rev-vdW-DF2 predicts that the band of the antisymmetric C-H stretch of CH2 bonded to C and N (the lower in wavenumber of 2 such; one mode per cell) at the reacting site after the step O-H* + Hf(NEtMe)4 → O-Hf(NEtMe)3* + HNEtMe on α-cristobalite SiO2(101) with 4.9 single silanols per nm² (1.6 nm² cell) (remark: the product may have lower forms) has an avg. bond length (stretching bonds) of 1.112 Å.

r2SCAN+rVV10 predicts that the band of the Si-O stretch of OH bonded to Si (one mode per cell) at the reacting site before the step O-H* + MoO2Cl2 → O-MoO2Cl* + HCl on dimerized Si(100)-(2×1) slab with one Si–OH and one Si–H bond per dimer (all Si–OH on the same side of the row) (lateral cell size 1.2 nm²) has an avg. bond length (stretching bonds) of 1.667 Å and an axial component of the bond's Cartesian interatomic force constant of 23.4 eV/Å².